DFT results

Calculations on a two-dimensional structure of TiSnS₄ (strained +2.4% along both in-plane axes) with PBE yield an E(ε) − E(0) of 10.41 meV/atom and a mean normal membrane stress (tension positive) of 1.777 N/m. Calculations on IrNi3Si8 [R-3m] (+2.4% biaxial strain in the (0001) plane, other dimensions held) with PET-MAD-S 1.6 (machine-learned potential) yield an E(ε) − E(0) of 13.91 meV/atom and an average in-plane stress (σ_xx + σ_yy)/2 (tensile > 0) of 6.876 GPa. With rVV10, we obtain for trigonal MoSTe [P3m1] (ε_biax = +2% in the (0001) plane, all other strains zero) an E(ε) − E(0) of 10.33 meV/atom and an average in-plane stress (σ_xx + σ_yy)/2 (tensile > 0) of 3.576 GPa. Calculations on rhombohedral GaLaO₃ [R3̄c] ((0001) biaxial strain, ε = +1.2%) with PET-MAD-S 1.6+D3(BJ) (machine-learned potential) yield an E(ε) − E(0) of 3.829 meV/atom and an average in-plane stress (σ_xx + σ_yy)/2 (tensile > 0) of 4.333 GPa. With CHGNet 0.3.0 (machine-learned potential), we obtain for orthorhombic MnPd₂ [Pnma] (+1.5% strain applied along the [001] axis) (remark: doubtful: it relaxed to a cell whose proportions differ from the given one's by over 8%) an E(ε) − E(0) of 0.525 meV/atom and a tension-positive uniaxial stress of 0.799 GPa. Calculations on NaLiMo2O4 [C2/m] (+1.6% biaxial strain in the (100) plane, other dimensions held) with PBEsol yield an E(ε) − E(0) of 6.778 meV/atom and an average in-plane stress (σ_xx + σ_yy)/2 (tensile > 0) of 7.191 GPa. Calculations on ScAlN2 [Cm] (+1.5% uniaxial strain along [001]) with r²SCAN yield an E(ε) − E(0) of 0.422 meV/atom and a tension-positive uniaxial stress of 1.020 GPa. With PET-OMAD-S (machine-learned potential), we obtain for Hf2Zr3N5 [R-3m] (+2.4% uniaxial strain along [1-100], other dimensions held) an E(ε) − E(0) of 8.329 meV/atom and a tension-positive uniaxial stress of 9.238 GPa. With r²SCAN, we obtain for TiSiC2 [P3m1] (+2% biaxial strain in the (0001) plane, other dimensions held) an E(ε) − E(0) of 12.95 meV/atom and an average in-plane stress (σ_xx + σ_yy)/2 (tensile > 0) of 8.494 GPa. With PET-OMat-S (machine-learned potential), we obtain for orthorhombic MgGeN₂ ((001) biaxial strain, ε = +1.5%) an E(ε) − E(0) of 5.185 meV/atom and an average in-plane stress (σ_xx + σ_yy)/2 (tensile > 0) of 4.473 GPa. With PET-OMat-S (machine-learned potential), we obtain for anhydrite (CaSO₄) ((001) biaxial strain, ε = -0.8%) an E(ε) − E(0) of 0.765 meV/atom and an average in-plane stress (σ_xx + σ_yy)/2 (tensile > 0) of -1.202 GPa. With MACE-MPA-0 (machine-learned potential), we obtain for MgZn5O6 [R3] (+1% biaxial strain in the (0001) plane) an E(ε) − E(0) of 1.574 meV/atom and an average in-plane stress (σ_xx + σ_yy)/2 (tensile > 0) of 2.011 GPa. With MACE-MPA-0 (machine-learned potential), we obtain for LuDyFe4 [F-43m] (-1.2% biaxial strain in the (001) plane) an E(ε) − E(0) of 2.360 meV/atom and an average in-plane stress (σ_xx + σ_yy)/2 (tensile > 0) of -2.008 GPa. Calculations on orthorhombic Ga₂S₂Se [Imm2] ((100) biaxial strain, ε = -1.2%) with PBE yield an E(ε) − E(0) of 1.886 meV/atom and an average in-plane stress (σ_xx + σ_yy)/2 (tensile > 0) of -0.834 GPa. With PET-OMat-S (machine-learned potential), we obtain for stannite Cu₂ZnGeTe₄ (+3% strain applied along the [001] axis) an E(ε) − E(0) of 3.074 meV/atom and a tension-positive uniaxial stress of 1.195 GPa. Calculations on cubic NiSi₂ [Fm3̄m] (-2.4% strain applied along the [001] axis) with PET-OMAD-S (machine-learned potential) yield an E(ε) − E(0) of 2.974 meV/atom and a tension-positive uniaxial stress of -3.052 GPa. With PBE, we obtain for TiO2 [P3121] (+0.5% uniaxial strain along [0001]) an E(ε) − E(0) of 0.061 meV/atom and a tension-positive uniaxial stress of 0.227 GPa. With Stillinger-Weber (force field), we obtain for zinc-blende CdS [F-43m] (+0.75% uniaxial strain along [111]) an E(ε) − E(0) of 0.483 meV/atom and a tension-positive uniaxial stress of 0.831 GPa. With SevenNet-l3i5 (machine-learned potential), we obtain for Sn7Si9 [R3m] (-1.5% biaxial strain in the (0001) plane) an E(ε) − E(0) of 3.845 meV/atom and an average in-plane stress (σ_xx + σ_yy)/2 (tensile > 0) of -1.565 GPa. With SevenNet-l3i5 (machine-learned potential), we obtain for trigonal Zn₃SSeTe [P3m1] (ε_biax = +3% in the (112̄0) plane, all other strains zero) an E(ε) − E(0) of 15.91 meV/atom and an average in-plane stress (σ_xx + σ_yy)/2 (tensile > 0) of 3.278 GPa. With PET-MAD-S 1.6 (machine-learned potential), we obtain for YSc2AlN4 [I4/mmm] (-1.2% uniaxial strain along [001]) an E(ε) − E(0) of 2.210 meV/atom and a tension-positive uniaxial stress of -5.089 GPa. With SevenNet-l3i5 (machine-learned potential), we obtain for monoclinic ordered Mg₀.₄Zn₀.₆O [Cm] (+1.5% strain applied along the [100] axis) an E(ε) − E(0) of 1.325 meV/atom and a tension-positive uniaxial stress of 2.307 GPa. Calculations on orthorhombic ordered YTa₀.₅Nb₀.₅O₄ [C222] (-1.2% strain applied along the [001] axis) with PBE yield an E(ε) − E(0) of 0.778 meV/atom and a tension-positive uniaxial stress of -1.327 GPa. Calculations on rhombohedral Zn₂PBr [R3m] (+1.12% shear deformation between [112̄0] and [11̄00]) with vdW-DF-cx yield an E(ε) − E(0) of 0.243 meV/atom and a σ_shear of 0.295 GPa. With PBEsol, we obtain for a two-dimensional structure of C (strained -1% along both in-plane axes) (remark: doubtful: the pseudopotential, basis or grid may have caused an error) an E(ε) − E(0) of 8.505 meV/atom. With PBEsol, we obtain for rhombohedral Sn₅Ge₆Si₃ [R3m] (ε_biax = -1.5% in the (0001) plane, all other strains zero) an E(ε) − E(0) of 6.063 meV/atom and an average in-plane stress (σ_xx + σ_yy)/2 (tensile > 0) of -2.426 GPa. Calculations on cubic Cu₂O [Pn3̄m] ((001) biaxial strain, ε = +2.4%) with RPBE yield an E(ε) − E(0) of 2.171 meV/atom. With MACE-MPA-0 (machine-learned potential), we obtain for orthorhombic FeCoNi₂ [Pmm2] (-1% strain applied along the [001] axis) an E(ε) − E(0) of 0.803 meV/atom and a tension-positive uniaxial stress of -2.338 GPa. With PET-OMAD-S (machine-learned potential), we obtain for rhombohedral AuCuSn₂ [R3] ((0001) biaxial strain, ε = +2%) an E(ε) − E(0) of 6.639 meV/atom and an average in-plane stress (σ_xx + σ_yy)/2 (tensile > 0) of 2.590 GPa. With CHGNet 0.3.0 (machine-learned potential), we obtain for PbZr3O4F6 [Fm-3m] (-1.5% biaxial strain in the (001) plane) an E(ε) − E(0) of 3.215 meV/atom and an average in-plane stress (σ_xx + σ_yy)/2 (tensile > 0) of -2.905 GPa. Calculations on tetragonal ordered Mg₀.₅Zn₀.₅Cl₂ [P4̄m2] (-1% strain applied along the [110] axis) with r2SCAN+D3(BJ) yield an E(ε) − E(0) of 0.099 meV/atom and a tension-positive uniaxial stress of -0.133 GPa. With rev-vdW-DF2, we obtain for monoclinic CrMoO₆ [P2₁/m] ((001) biaxial strain, ε = -2.25%) an E(ε) − E(0) of 5.234 meV/atom and an average in-plane stress (σ_xx + σ_yy)/2 (tensile > 0) of -2.952 GPa.